{"compound": "two-atom system of uncharged Sb and Ba in free space", "system": "lowest-energy state found, separate α and β spatial orbitals", "method": "scalar-relativistic r2SCAN", "expectation value of S² (2.4 Å apart)": 0.76, "expectation value of S² (2.6 Å apart)": 0.76}